DFT results

the Sr$_{2}$PdO$_{3}$ (001) surface (Immm, #71) (12.7 Å film) was studied in GGA-PBEsol, where its electron affinity equals 2.5 eV.
Within revTPSS, a two-dimensional structure of boron nitride (P$\bar{6}$m2, #187) (4 layers) (remark: doubtful) is found to have an electron affinity of 1.4 eV. In the lab, BN (cubic, F-43m) shows an electron affinity of -0.3 eV.